Formula & Space group & Functional & Remark & E$_{f}$ [eV atom⁻¹] \\
\hline
Pb$_{3}$Ge$_{2}$HgTe$_{6}$ & C2/m & PBEsol & - & -0.20 \\
Ga$_{3}$AuSc$_{2}$ & P3m1 & LDA & - & -0.75 \\
Hf2TiSe6 & C2/m & rVV10 & - & -1.19 \\
Zn3Ag3Al2 & P-62m & HSE06 & doubtful: it includes the strain energy of another functional's geometry & 0.06 \\
SnPt$_{5}$Sb & P4/mmm & HSE06 & - & -0.49 \\
RbCs$_{2}$Br$_{3}$F$_{6}$ & C2/m & PBEsol+D3(BJ) & doubtful: it includes the strain energy of another functional's geometry & -1.93 \\
LiRu$_{3}$Si$_{2}$ & P4/mmm & HSE06 & doubtful: it includes the strain energy of another functional's geometry & -0.47 \\
Pt$_{2}$Cu$_{3}$Ag & P3m1 & PBEsol & - & -0.06 \\
CaZn5P4 & P-3m1 & HSE06 & - & -0.47 \\
K2AgAuH6 & I4/mmm & PBEsol & - & -0.16 \\
Sn$_{2}$CdZnMg$_{2}$O$_{8}$ & Imm2 & r2SCAN+D3(BJ)-ATM & - & -2.10 \\
V$_{2}$MoS$_{4}$Se$_{2}$ & P$\bar{3}$m1 & vdW-DF2 & doubtful & -0.78 \\
Al$_{3}$ZnY$_{3}$Si$_{2}$ & P$\bar{6}$2m & HSE06 & - & -0.66 \\
AuSr$_{2}$O$_{2}$F & R$\bar{3}$m & LAK & doubtful: it includes the strain energy of another functional's geometry & -2.67 \\
PdMo$_{2}$V$_{3}$ & P4/mmm & PET-MAD-S 1.6 (machine-learned potential) & - & -0.17 \\
GaIn$_{2}$YN$_{4}$ & Pmm2 & HSE06 & - & -0.43 \\